RaP2O6 (P-31m) by SCAN => m_e* 0.51 m₀